An O atom (bonded to 1 In, 2 Ga and 1 Zn at 1.85 to 2.29 Å) in amorphous oxide with a metal composition of In:Ga:Zn = 2:3:1 (defect-free, melt-quenched sample 2) was studied in LAK on r2SCAN geometries (remark: such values missed their lab check; a learned potential made the glass), where its nuclear quadrupole coupling constant C_Q of ¹⁷O equals -2.32 MHz.
An O atom (bonded to 3 In and 1 Zn; to 4 In without the defect; 3.00 Å from the defect) at an O vacancy (charge +2; the missing O was bonded to 2 In and 2 Zn; nearest metals In at 2.0 Å, Zn at 2.5 Å, In at 2.6 Å, Zn at 3.1 Å and Zn at 3.3 Å) in low-density amorphous InGaZnO4 (5.53 g/cm³) was studied in LAK on r2SCAN geometries (remark: such values missed their lab check; a learned potential made the glass; includes a lasting rearrangement of the glass), where its nuclear quadrupole coupling constant C_Q of ¹⁷O equals 3.41 MHz.
An O atom (bonded to 4 In; 3.81 Å from the defect) at interstitial H (charge -1; as a hydroxyl; nearest metals In at 2.7 Å, In at 2.8 Å, In at 2.8 Å, In at 2.8 Å and In at 2.9 Å) in amorphous In-Zn oxide (In:Zn = 5:1) was studied in HSE06 on r2SCAN geometries (remark: such values missed their lab check; a learned potential made the glass; metals trap two of the electrons, and in HSE06 such forms are almost never as stable as charge +1; includes a lasting rearrangement of the glass), where its nuclear quadrupole coupling constant C_Q of ¹⁷O equals -2.03 MHz.
An O atom (bonded to 3 Ga; 3.61 Å from the defect) at interstitial H (charge -1; as a hydroxyl; nearest metals Ga at 2.4 Å, Ga at 2.5 Å, Ga at 2.5 Å, Ga at 2.6 Å and Ga at 2.9 Å) in amorphous Ga2O3 was studied in LAK on r2SCAN geometries (remark: such values missed their lab check; a learned potential made the glass; metals trap two of the electrons, and in HSE06 such forms are almost never as stable as charge +1), where its nuclear quadrupole coupling constant C_Q of ¹⁷O equals 4.76 MHz.